When an O atom (neighbours Ga at 1.93 Å (which has 4 O), In at 2.20 Å (4 O), In at 2.31 Å (6 O), In at 2.35 Å (6 O); 2.48 Å from the defect) at an O vacancy with one H 3.6 Å away (charge 0; as H on metal; the missing O was bonded to 1 In, 1 Ga and 1 Zn; the metals nearest to the vacant site are In at 1.9 Å, In at 2.0 Å, In at 2.1 Å, In at 3.3 Å and In at 3.8 Å) in amorphous mixed oxide of indium, gallium and zinc in the atomic proportions 2:1:2 is calculated with LAK on r2SCAN geometries (remark: not checked against measurements; a learned potential made the glass; this form is never the stable one in HSE06), the Fermi contact coupling A_iso of ¹⁷O is -59.0 MHz, the principal ¹⁷O hyperfine coupling constant of smallest magnitude is -48.7 MHz, the ¹⁷O hyperfine coupling A_yy (intermediate-magnitude principal value) is -49.3 MHz and the oxygen-17 principal hyperfine parameter A of largest magnitude is -78.9 MHz.